When tetragonal P42/nmc Hf0.25Zr0.75O2 with Ti substituting 3.12% of the cations (zero stress, one Zr24Hf7TiO64 special quasirandom structure (SQS)) is calculated with r²SCAN+rVV10, the mean qB(Ti) is 2.32 e, the mean qB(Zr) is 2.70 e, the mean qB(Hf) is 2.74 e and the mean qB(O) is -1.35 e.